{"formula": "bare CoSi2(111), ending in a Si-Co-Si trilayer", "case": "ordered monolayer of the phosphonic acid C4H11O3P (R-PO(OH)2 → RPO3H* + ½ H2, R = butyl), 4.1 molecules per nm², 2 per cell", "xc": "r²SCAN+rVV10 on rev-vdW-DF2 geometries", "remark": "this kind of calculation missed its lab check; such changes were mostly too negative; a packing that reacted further is lower, so the layer may not last", "work function shift relative to the uncoated surface [eV]": -2.04}
{"formula": "SiHI2 adsorbed on Si-terminated NbSi2(10-12) precovered with 5.2 I per nm²", "case": "1.53 nm² cell", "xc": "RPBE//rev-vdW-DF2", "remark": "the same calculation in rev-vdW-DF2 missed its lab check on clean surfaces; the surface itself rearranges; an adsorbed state may be short-lived", "ΔE_ads relative to the clean surface (positive = weaker adsorption) [eV]": 0.95}